When the etch step Cl(g) → Cl (on its neighbour Si), with the surface's Si-Si parted (the first reaction of Cl• near the C-Si back bond of (*Si)2CCl2; once the site has reacted with 1 Cl2; C in place of the reacting Si atom) on dimer-reconstructed Si(100)-(2×1) surface with each dimer atom capped by one Cl (1.18 nm² supercell) is calculated with HSE06-D3(BJ)//r²SCAN+rVV10 (remark: not checked against measurements; includes the strain of a crowded layer; without the halogen atom's spin-orbit coupling), the adsorption energy before reaction (negative if bound) is -0.29 eV.

When the reaction O-Zr(C5H5)(NMe2)2* + H2O2 → O-Zr(C5H5)(NMe2)(OOH)* + HNMe2 (co-reactant's ligand exchange; following O-H* + ZrCp(NMe2)3 → O-Zr(C5H5)(NMe2)2* + HNMe2; the grafted Zr is bonded to one O of the surface) on hydroxylated α-cristobalite SiO₂(101) (single silanols, 4.9 OH/nm²) (cell area 1.63 nm²) is calculated with rev-vdW-DF2//r²SCAN+rVV10 (remark: not checked against measurements), the adsorption energy before reaction (negative if bound) is -0.38 eV, the reaction energy (from the separated reactants to the separated products) is -0.69 eV, the reaction energy (from the separated reactants to the separated products, at the best site found) is -0.95 eV, the reaction energy (from the separated reactants to the adsorbed products, before desorption) is -1.24 eV and the desorption energy of the gaseous product is 0.55 eV.

When the reaction WF6 → WF5* + F* (dissociative adsorption) on bare p(2×2) reconstruction of Ge(100), dimers buckled (1.28 nm² supercell) is calculated with rev-vdW-DF2//r²SCAN+rVV10 (remark: not checked against measurements), the adsorption energy before reaction (negative if bound) is -0.36 eV, the reaction energy (from the separated reactants to the product) is -0.33 eV and the reaction energy (from the separated reactants to the product, at the best site found) is -0.48 eV.

When the reaction N-H* + Ge(NMe2)4 → N-Ge(NMe2)3* + HNMe2 (first ligand exchange) on β-phase Si₃N₄(0001) at coverages of 6.0 NH₂ nm⁻² and 6.0 NH nm⁻² (cell area 1.50 nm²) is calculated with RPBE//r²SCAN+rVV10 (remark: not checked against measurements), the adsorption energy before reaction (negative if bound) is 0.40 eV, the reaction energy (from the separated reactants to the separated products) is 0.91 eV, the reaction energy (from the separated reactants to the separated products, at the best site found) is 0.63 eV, the reaction energy (from the separated reactants to the adsorbed products, before desorption) is 1.07 eV and the desorption energy of the gaseous product is -0.16 eV.

We ran r²SCAN+rVV10 on the ligand transfer F* + TiCl4 → Cl* + TiFCl3, which hands Cl to the added Al atom (originally bonded to 5 F; already with 2 Cl in place of as many F) on AlF₃/α-AlF₃(01-12) with one AlF₃ unit added (1.92 nm² supercell) (remark: not checked against measurements) and found that its adsorption energy before reaction (negative if bound) is -1.68 eV.

When the reaction O-H* + HfCl4 → O-HfCl3* + HCl (first ligand exchange) on hydroxylated monoclinic HfO2(-111), with 2.3 terminal OH, 2.3 bridging OH and 2.3 H2O per nm² (1.31 nm² cell) is calculated with HSE06-D3(BJ)//r²SCAN+rVV10 (remark: not checked against measurements; includes a rearrangement of the surface; other bonds change too), the adsorption energy before reaction (negative if bound) is -3.00 eV.